First-principles data

ωB97X-D3(BJ) gives the gas-phase conversion of ScCl3 to Sc(OOH)Cl2 via protonolysis by H2O2 with release of HCl a ΔS_rxn at 298 K and 1 bar of -9.6 J/(mol K) and a vibrational zero-point term in ΔrH of -8.9 kJ mol⁻¹.
hybrid DFT (HSE06) gives the Hf_Al defect in Al7BN8 (Cm) (chemically ordered alloy, 4b position with a first shell of 4 N at a mean radius of 1.90 Å, each μ fixed at its elemental-phase value) (remark: a lower state may be missing; a hybrid suits this metal reservoir poorly; not checked against measurements) an energy of defect formation with the Fermi level at the gap centre of 0.55 eV, a favoured charge state with the Fermi energy at the middle of the band gap of 1 e, a formation energy E_f of the defect with charge +1 for a Fermi level at the top of the valence band of -1.98 eV, a formation energy E_f of the defect with charge 0 for a Fermi level at the top of the valence band of 1.76 eV and a formation energy E_f of the defect with charge -1 for a Fermi level at the top of the valence band of 5.84 eV.